Calculated properties

| Formula | Symmetry | Functional | Remark | Result |
|---|---|---|---|---|
| orthorhombic V12CuGe3 | Pmmm, orthorhombic | DFT (PBEsol) | 64% if the elements aren't told apart | percentage area of the main crystallographic form in the equilibrium habit 22 % |
| Ta3V7Si6 | Cm | DFT (r2SCAN) | 29% if the elements aren't told apart | percentage area of the main crystallographic form in the equilibrium habit 17 % |
| monoclinic Sc5ZrN6 | C2/m, monoclinic | DFT (r2SCAN) | 100% if the elements aren't told apart | percentage area of the main crystallographic form in the equilibrium habit 67 % |
| V2Ru | I4/mmm | DFT (r2SCAN) | 49% if the elements aren't told apart | percentage area of the main crystallographic form in the equilibrium habit 34 % |
| trigonal Fe2Co3Ga | P-3m1, trigonal | DFT (r2SCAN) | 58% if the elements aren't told apart | percentage area of the main crystallographic form in the equilibrium habit 30 % |
| orthorhombic LiNb5Ru6 | Immm, orthorhombic | DFT (r2SCAN) | 48% if the elements aren't told apart | percentage area of the main crystallographic form in the equilibrium habit 25 % |
| tetragonal Ti3Tc2Zn | P4/mmm, tetragonal | r²SCAN+rVV10 | 29% if the elements aren't told apart | percentage area of the main crystallographic form in the equilibrium habit 23 % |
| orthorhombic TiNi2Cu | Pmmn, orthorhombic | DFT (r2SCAN) | 41% if the elements aren't told apart | percentage area of the main crystallographic form in the equilibrium habit 34 % |
| tetragonal Ta3Mo4 | I4/mmm, tetragonal | DFT (r2SCAN) | 61% if the elements aren't told apart | percentage area of the main crystallographic form in the equilibrium habit 39.8 % |
| Sc5CN4 | I4/m | DFT (r2SCAN) | 100% if the elements aren't told apart | percentage area of the main crystallographic form in the equilibrium habit 68 % |
| orthorhombic BiSc3Te2 | Immm, orthorhombic | DFT (r2SCAN) | 100% if the elements aren't told apart | percentage area of the main crystallographic form in the equilibrium habit 67 % |
| monoclinic Mg3TeSe2 | Cc, monoclinic | r²SCAN+rVV10 | - | percentage area of the main crystallographic form in the equilibrium habit 32 %; Wulff crystal sphericity 0.904 |
| tetragonal Fe8Ga | I4/mmm, tetragonal | DFT (r2SCAN) | 44% if the elements aren't told apart | percentage area of the main crystallographic form in the equilibrium habit 22 % |
| orthorhombic MgCoNi | Amm2, orthorhombic | DFT (r2SCAN) | 40% if the elements aren't told apart | percentage area of the main crystallographic form in the equilibrium habit 27 % |
| monoclinic Hf5ZrN3 | C2/m, monoclinic | DFT (r2SCAN) | 51% if the elements aren't told apart | percentage area of the main crystallographic form in the equilibrium habit 25 % |
| orthorhombic Ta3NbC4 | Cmmm, orthorhombic | DFT (r2SCAN) | 100% if the elements aren't told apart | percentage area of the main crystallographic form in the equilibrium habit 66 % |